First-principles data

formula & space group & theory & result \\
\hline
Y$_{8}$NTe$_{4}$Se$_{3}$ & R-3m, No. 166 & r2SCAN+rVV10 & average QTAIM atomic volume of Y 16.5 Å^3; average QTAIM atomic volume of N 19.5 Å^3; average QTAIM atomic volume of Te 39.3 Å^3; average QTAIM atomic volume of Se 30.9 Å^3 \\
Sr2HfMoO6 & P21/c & r2SCAN+U & average QTAIM atomic volume of Sr 16.1 Å^3; average QTAIM atomic volume of Hf 9.7 Å^3; average QTAIM atomic volume of Mo 10.3 Å^3; average QTAIM atomic volume of O 13.4 Å^3 \\